Calculated properties

crystal & space group & system & functional & remark & d(F–F) in the lowest-energy structure found [angstrom] \\
\hline
Mo & Im$\bar{3}$m & F–F complex, with each F sitting off-centre in its own Mo vacancy,, 108 atoms in the defect-free supercell & r2SCAN & the two sharing one site, which wasn't tried, may be lower & 2.32 \\